First-principles data

r2SCAN gives C substituting for B in Li2B2S5 (space group Cmcm) (1 in 8) a substitutional energy of 3.32 eV.